DFT (r2SCAN) run on NiIrSb in P63/mmc, (10-13) surface, no spin finished: electron work function = 4.62 eV
the study of adsorption in HSE06+D4 (starting from r2SCAN's structures) run on Mn2TiO5 in P-1, triclinic, (01-2) slab finished: OH adsorption energy (HSE06+D4) = -0.11 eV
learned potential, on a structure that it relaxed and DFT didn't run on defect stannite CdIn2Te4, (102) slab finished: O adsorption energy from a machine-learned potential (geometry optimized with that potential, not DFT) = 1.70 eV, S adsorption energy from a machine-learned potential (geometry optimized with that potential, not DFT) = -0.06 eV, ΔΔE_ads(O − S) with both relaxation and energies from a machine-learning interatomic potential and no DFT relaxation = 1.76 eV
hybrid DFT (HSE06) run on BeGeN2 in I-42d, tetragonal finished: HSE06 conduction-band complexity factor = 2.2, HSE06 conduction-band effective mass in the light-mass direction = 0.31 m₀, effective mass m* of electrons along the axis of largest mass from the HSE06 hybrid functional = 0.42 m₀, minimum vertical separation between the two lowest conduction bands near the CBM (HSE06) = 0.00 eV, assured Fermi surface complexity factor for electrons from HSE06 = 1.4, assured m*_DOS,e (HSE06) = 0.47 m₀
r2SCAN+rVV10 run on KTi4O3N2 in P-6m2, hexagonal finished: crystal density = 4.83 g/cc, cohesive energy = 6.32 eV per atom, density of states at the Fermi energy = 0.335 per eV per atom
DFT (r2SCAN) run on CsPt2Si2 in I4/mmm finished: net magnetization = 0.00 μB/atom
DFT (r2SCAN) run on Be3WO4N4F4 in Pna21, orthorhombic finished: self-trapping energy of the hole polaron = 0.71 eV, depth of the in-gap state of the self-trapped hole = 1.83 eV
DFT (r2SCAN) run on LiSc8(NH)(NH2)3F20 in P1, triclinic finished: E_form = -3.08 eV per atom
DFT (r2SCAN) run on Mn3FeCo4Sb2 in I4/mmm, tetragonal, (001) slab finished: surface energy γ = 0.50 J/m2
hybrid DFT (HSE06) run on Ac4TeSeS4 in Pmma finished: calculated Eg^dir = 3.13 eV, calculated SOC-corrected band gap = 3.01 eV
DFT (r2SCAN) run on Ca2Mg9Rh4 in I4/mmm, (101) surface finished: surface energy γ = 0.88 J/m2
r2SCAN+rVV10 run on CsTi9Al2Bi3 in P-3m1 finished: elastic shear modulus = 21 GPa, elastic modulus = 56 GPa
DFT (r2SCAN) run on Bi2O3 in R3 finished: elastic shear modulus = 30 GPa, elastic modulus = 75 GPa; vs measured: Bi2O3 (β (tetragonal)): Young's modulus = 90 GPa (490 nm film on fused quartz, (021) oriented, nanoindentation)
DFT (r2SCAN) run on La2BiO2 in P21/c, monoclinic, (21-2) slab finished: surface energy γ = 0.72 J/m2
DFT (r2SCAN) run on Li2Ca2Pd2H in P-4m2 finished: mean atomic volume = 17.9 A^3/atom
r2SCAN+rVV10 run on AgCuReCl6 in R-3, rhombohedral finished: net magnetization = 0.00 μB/atom
r2SCAN+U+rVV10 run on Cu2TaO4Cl in P-1, triclinic finished: mean atomic volume = 12.8 A^3/atom
DFT (r2SCAN) run on LuTa3Re3Os in R-3m, (11-20) surface finished: surface energy γ = 2.93 J/m2
r2SCAN+rVV10 run on Li2Ba2AgAsTe2 in P-3m1, trigonal, neutral vacancy on the Te sublattice finished: change in net spin moment caused by a single vacancy = 0.03 μB
DFT (r2SCAN) run on V3NiO in Cmcm, (131) surface, no spin finished: surface energy γ = 2.09 J/m2
DFT (r2SCAN) run on CaAlGeN3 in Cc, monoclinic finished: net magnetization = 0.00 μB/atom
DFT (r2SCAN) run on Sc4SeS4 in I4/m, tetragonal finished: mean atomic volume = 19.9 A^3/atom
the equilibrium of acceptors and holes (r2SCAN, with DD-RSH-CAM's dopant levels and band edges) run on NiAs-type BaO in P63/mmc, hexagonal, put: acceptor, on: cation, density: 19, kelvin: 700, level: ddrsh finished: log10 of the free hole concentration in cm⁻³ at 700 K = 11.1, Fermi level relative to the VBM at 700 K = 1.33 eV
r2SCAN+rVV10 run on ScIrO4 in P21/c, monoclinic finished: calculated E_gap = 0.24 eV